Calculated properties

Calculations on the (001) surface of Pd8Ga2Ge (space group Immm) (film thickness 11.4 Å) with PET-OMAD-S (machine-learned potential) yield a surface formation energy of 1.62 J m⁻².
With r²SCAN, we obtain for the (010) surface of Sc2BiSbO8 (space group Cmmm) (6.9 Å film) a surface formation energy of 0.66 J m⁻².
Calculations on the (100) surface of SrCuSF (space group P4/nmm) (13.6 Å film) with HSE yield a surface formation energy of 0.64 J m⁻².
With HSEsol, we obtain for the (100) surface of CrPd4Au4 (space group I4/mmm) (film thickness 8.4 Å) (remark: not the ground state; doubtful: it includes the strain energy of another functional's geometry) a surface formation energy of 1.60 J m⁻².
With r2SCAN+D4, we obtain for the (100) surface of LaInOSe2 (space group P4/nmm) (film thickness 8.2 Å) (remark: doubtful: it includes the strain energy of another functional's geometry) a surface formation energy of 0.59 J m⁻².
Calculations on the (100) surface of Co4Ni3 (space group Immm) (3.6 Å film) with MEAM (force field) yield a surface formation energy of 2.02 J m⁻².
Calculations on the (110) surface of MgRuGa (space group I4mm) (film thickness 6.7 Å) with PET-MAD-S 1.6 (machine-learned potential) yield a surface formation energy of 1.62 J m⁻².
Calculations on the (11-20) surface of TiWN2 (space group P3m1) (film thickness 7.6 Å) with GGA-PBEsol yield a surface formation energy of 1.45 J m⁻².
Calculations on the (100) surface of ScMnRuSi2 (space group I-4m2) (3.9 Å film) with PET-OMat-S (machine-learned potential) yield a surface formation energy of 1.97 J m⁻².
With MACE-MPA-0 (machine-learned potential), we obtain for the (110) surface of TaCoCuAl (space group F-43m) (film thickness 4.2 Å) a surface formation energy of 1.91 J m⁻².
Calculations on the (001) surface of TiVO4 (space group C2/m) (film thickness 6.2 Å) with HSE yield a surface formation energy of 0.60 J m⁻².
With r2SCAN+SOC, we obtain for the (110) surface of TaNbMo2 (space group P4/mmm) (6.8 Å film) a surface formation energy of 2.93 J m⁻².
With HSE, we obtain for the (110) surface of FeCoPt (space group I4mm) (film thickness 7.6 Å) (remark: doubtful: it includes the strain energy of another functional's geometry) a surface formation energy of 2.12 J m⁻².
With r²SCAN, we obtain for the (10-10) surface of Pb2SnS2Te (space group P-3m1) (film thickness 14.8 Å) a surface formation energy of 0.20 J m⁻².
Calculations on the (110) surface of HfTi2C3 (space group I4/mmm) (film thickness 13.3 Å) with HSEsol (remark: doubtful: it includes the strain energy of another functional's geometry) yield a surface formation energy of 1.87 J m⁻².
Calculations on the (001) surface of MoCoNi2 (space group Cmcm) (4.1 Å film) with r2SCAN+rVV10 yield a surface formation energy of 2.74 J m⁻².
With vdW-DF2, we obtain for the (100) surface of Cu2InAlSe4 (space group I-42m) (film thickness 8.5 Å) (remark: doubtful: it includes the strain energy of another functional's geometry) a surface formation energy of 0.49 J m⁻².
Calculations on the (11-20) surface of Ca2LaZn2Ga2 (space group R-3m) (film thickness 6.6 Å) with r²SCAN yield a surface formation energy of 1.02 J m⁻².
With SG4, we obtain for the (001) surface of orthorhombic perovskite barium hafnium sulfide (film thickness 13.8 Å) (remark: doubtful: it includes the strain energy of another functional's geometry) a surface formation energy of 0.62 J m⁻².
With r²SCAN, we obtain for the (11-20) surface of BaSbAsO6 (space group P312) (film thickness 5.1 Å) a surface formation energy of 0.82 J m⁻².
With PET-OMat-S (machine-learned potential), we obtain for the (110) surface of LaCoPdP2 (space group P4/nmm) (film thickness 8.2 Å) a surface formation energy of 1.10 J m⁻².
Calculations on the (10-10) surface of Hf2NiAsP (space group P63/mmc) (film thickness 6.5 Å) with HSE (remark: doubtful: it includes the strain energy of another functional's geometry) yield a surface formation energy of 1.99 J m⁻².
With HSE, we obtain for the (100) surface of HfNb2TiO8 (space group Cmm2) (film thickness 10.1 Å) (remark: doubtful: it includes the strain energy of another functional's geometry) a surface formation energy of 0.68 J m⁻².
With vdW-DF3-opt2, we obtain for the (100) surface of BaAg2GaSn (space group P4/nmm) (film thickness 7.1 Å) (remark: doubtful: it includes the strain energy of another functional's geometry) a surface formation energy of 0.79 J m⁻².
Calculations on the (11-20) surface of Co4PdNi (space group P-6m2) (film thickness 6.3 Å) with GGA-PBEsol yield a surface formation energy of 2.54 J m⁻².
With HSEsol, we obtain for the (11-20) surface of TiV3C2P2 (space group P3m1) (film thickness 6.1 Å) (remark: doubtful: it includes the strain energy of another functional's geometry) a surface formation energy of 2.95 J m⁻².
With vdW-DF3-opt2, we obtain for the (010) surface of SrAg2GaSn (space group Imm2) (film thickness 4.5 Å) (remark: doubtful: it includes the strain energy of another functional's geometry) a surface formation energy of 0.85 J m⁻².
With r²SCAN, we obtain for the (010) surface of La2Sb (space group Pnma) (film thickness 10.1 Å) a surface formation energy of 0.80 J m⁻².
Calculations on the (110) surface of HfZr2Ti2N5 (space group I4mm) (4.4 Å film) with r²SCAN (remark: doubtful: it includes the strain energy of another functional's geometry) yield a surface formation energy of 1.50 J m⁻².
With GGA-PBEsol, we obtain for the (11-20) surface of Au3Ag2Sn3 (space group P63/mcm) (film thickness 8.2 Å) (remark: doubtful: the cells may differ in a second way, such as a distortion that only some of them made, so their differences needn't come from the stated change) a surface formation energy of 0.63 J m⁻².
Calculations on the (101) surface of Mg4GaSn (space group P4/mmm) (film thickness 15.2 Å) with HISS (remark: doubtful: it includes the strain energy of another functional's geometry) yield a surface formation energy of 0.58 J m⁻².
With MACE-MPA-0 (machine-learned potential), we obtain for the (010) surface of V2IrTe6 (space group C2/m) (film thickness 4.0 Å) a surface formation energy of 0.39 J m⁻².